Computed values

a (10-3)-oriented Na2Ni3O5 surface (P-1, triclinic) was studied in r2SCAN+U, where its ΔE_H* (anion site) equals -1.44 eV.
Within r2SCAN+U, a (10-10)-oriented surface of V2O5 (divanadium pentoxide) (P-3m1, trigonal) is found to have a ΔE_H* (anion site) of -0.58 eV.